According to LAK, VTaCN (space group P31m) has a formation energy of -0.7 eV/atom. According to r2SCAN, Sn2GeC5 (space group Pm) has a formation energy of 1.1 eV/atom. According to r2SCAN, LiNa$_{2}$BN$_{2}$ (space group I4/mmm, no. 139) has a calculated band gap of 1.8 eV. According to PBEsol, Mg$_{3}$GaC (space group Pm-3m, no. 221) has a lowest optical phonon at the zone centre (negative if imaginary) of 131.7 cm⁻¹, an electron-phonon coupling constant λ of 0.396 and an electrons' mean free path at 300 K of 10.33 nm.